formula, symmetry, theory, result
Y2MnPt9, "P4/mmm, #123", r2SCAN meta-GGA, absolute local spin moment on Mn including SOC 4.14 μ_B; total spin magnetic moment with spin-orbit coupling 4.71 μB per formula unit
Ti6RhPt5, C2/m, r2SCAN meta-GGA, Fermi-level density of states g(EF) in the presence of SOC 0.63 per eV per atom; E_coh (SOC) 5.85 eV atom⁻¹
Ca3Ag3Au2, "P-62m, #189", r2SCAN meta-GGA, modulus of rigidity (G) 23.4 GPa; E-modulus 61.6 GPa; negative ratio of transverse to axial strain 0.32; volumetric mass density 7.44 g/cc; bulk modulus B 55.4 GPa; universal elastic anisotropy index 0.31
Ba2PdAs2, "C2/m, #12", r2SCAN+rVV10, "CIELAB lightness 66; a* value 1; CIELAB b* -2; CIE 1976 a,b chroma 2"
C34H28N4, "C2/m, #12", r2SCAN+rVV10, me* (19° from c*) 7.7 m₀; electron effective mass in a direction tilted 19 degrees from the a axis 20 m₀; electron effective mass along b 28 m₀
La3Rh4Pb13, "Pm-3n, #223", r2SCAN meta-GGA, average QTAIM charge of La 1.48 e; average QTAIM charge of Rh -0.74 e; average QTAIM charge of Pb -0.12 e
Ru2FeAl, Fm-3m, r2SCAN meta-GGA, computed Eg 0.0 eV
NaBaBS3, "C2/m, #12", r2SCAN meta-GGA, average electron effective mass 1.30 m₀